Formula & Case & Theory & Remark & Result \\
\hline
low-density a-InGaZnO₄ containing one V_O, ρ = 5.24 g cm⁻³ & 168-atom sample no. 3 & DD-PBE0 + transition-state theory with r2SCAN prefactors & a learned potential made the glass; not checked against measurements; corrected for the glass's own relaxation & Ea(D) of the defect (q = +2, 100–400 °C) 1.67 eV; log D0 (base 10, D0 in cm²/s) from the Arrhenius relation D = D0 exp(-Ea/kT), q = +2, 100 to 400 °C -0.2 \\
amorphous phase of In-Ga-Zn-O with 4:2:3 cation stoichiometry & O atom (neighbours Zn at 1.93 Å (which has 5 O), In at 2.06 Å (6 O), In at 2.07 Å (5 O)), defect-free, quenched sample 5, 1 eV broadening, energy scale calibrated to ZnO's measured peak & r2SCAN with half a core hole & not checked against measurements; a learned potential made the glass & O K-edge σ_abs at peak 1 of 3 0.93 Mb; X-ray absorption cross-section σ at the 2nd of 3 O K-edge peaks 0.97 Mb; peak absorption cross section σ_peak at the oxygen K edge (3rd peak out of 3) 0.94 Mb \\
Rh(C2H4)2(acac) adsorbed on Rh(111) precovered with 1.3 acac per nm² & 1.57 nm² cell, acac: acetylacetonate & rev-vdW-DF2 & this method missed its lab check on clean surfaces & adsorbate binding energy (negative = attractive) -2.30 eV \\
otherwise hydrogen-covered silicon (110) face & band of the wag of SiH2 bonded to C and Ge (mixed with the rock of CH3 bonded to Si; Si-C stretch of CH3 bonded to Si; one mode per cell) at the reacting site after the step SiH3CH3(g) → SiH2CH3* + H* (at two bonded surface atoms (bare Ge and bare Ge)), 1.3 nm² cell & rev-vdW-DF2 & the product may have lower forms & ω_harm 653 cm⁻¹ \\
amorphous In-Zn oxide (In:Zn = 2:1) & In atom (bonded to 5 O; 2.98 Å from the defect) at an O vacancy (charge +2; the missing O was bonded to 2 In and 1 Zn; nearest metals In at 2.4 Å, Zn at 2.6 Å, In at 2.8 Å, In at 3.0 Å and In at 3.1 Å) & HSE06 on r2SCAN geometries & such values missed their lab check, which had only other elements; a learned potential made the glass & indium-115 quadrupolar coupling C_Q 155 MHz \\
hydroxylated (1̄11) surface of monoclinic HfO₂ with 2.3 terminal and 2.3 bridging OH groups per nm² & N atom (in C9H16HfN2; bonded to 2 C and Hf, and to Hf of the surface; N-C 1.48 Å, N-Hf 2.23 Å, N-surface Hf 2.44 Å) of the adsorbed product of the step O-Hf(C5H5)(NMe2)2* + O → O-Hf(C5H5)(NMe2)(NMeCH2)* + OH (earlier: HfCp(NMe2)3 binds at O-H and loses NMe2 as HNMe2), coverage 0.76 per nm² & r2SCAN+rVV10 & the product may have lower forms & height above the topmost non-hydrogen atom of the adsorbate-free surface 0.8 Å \\
O vacancy with added N near the amorphous HfO₂/amorphous InGa₃Zn₂O₈ interface & 1.4 Å into the amorphous InGa3Zn2O8 from interface 1 & HSE06 & one site in one model & total spin magnetic moment (q = +2) 1 μB; length of the shortest bond formed by the N atom, with O, charge state +2 1.335 Å; intrinsic atomic orbital charge, N atom, q = +2 -0.67 e; largest atomic Hirshfeld spin population, on N, charge state +2 0.62 μB \\
w-AlN & titanium–scandium defect pair (Ti_{Al}–Sc_{Al}), in its lowest form at each charge & HSE06 & not checked against measurements & (0/1+) charge transition level above the VBM 3.53 eV; rate of change with pressure of ET − EV for the (+1/0) level 12 meV/GPa; pressure coefficient of the energy separation from the (+1/0) level up to the CBM 32 meV/GPa \\
NH₄⁺-assisted cleavage by F⁻ of the Si–Ge bond in a SiH(OH)₂-GeH₃ cluster representing SiGe in water & 3 further explicit waters, etchant at 1 mol/L, its parts already together, associative path & ωB97M-V/SMD//B3LYP-D4 & this method missed its lab check & electronic energy of the post-reaction complex with respect to the separated reactants -133.9 kJ/mol \\
interstitial B at the coincidence interface of Si-terminated CoSi2(111) with two sheets of graphene & one solute atom per 1.10 nm², matched at 3:7 surface cells, rotated by 10.9°, graphene strained by 0.1% and 0.1% & r2SCAN+rVV10 & not checked against measurements; an idealized interface, with no sites tried inside the graphene; it's nearly two separate defects in one place & segregation energy from its most stable form, which pushes one Co off its site into an interstice, in bulk CoSi2 (negative if bound) (most stable site) -0.67 eV \\
O vacancy near the interface of orthorhombic HfO₂(100) on amorphous SiO₂ & 0.6 Å into the amorphous SiO2 from interface 1, total charge +1, reaction: H in the O vacancy → the vacancy + H on a nearby anion & HISS & one path at one site in one model; not checked against measurements & Ea (forward) 2.52 eV; reverse energy barrier 0.52 eV; energy difference between final and initial states, E_f − Ei 2.00 eV \\
bare Cu(111) & C atom (bonded to 3 H and N; one of 2 alike) of intact adsorbed (3-dimethylaminopropyl)dimethylindium, coverage 1.14 per nm² & r2SCAN ΔSCF on r2SCAN+rVV10 geometries & its lab check passed, but had no case like this; partly dissociated, with a bond stretched by over 18%; at best metastable, as a reacted form is lower & C 1s binding energy (referenced to the Fermi level, calibrated to one measured line) 285.28 eV \\